{"compound": "Hf2Si", "space_group": "I4/mcm", "system": "+2% uniaxial strain along [110]", "method": "r2SCAN+SOC", "average DOS within approximately ±0.2 eV of the Fermi level [states/eV per atom]": 0.332, "total energy per atom referenced to zero strain [meV atom⁻¹]": 5.426, "uniaxial stress σ (positive in tension) [GPa]": 4.657}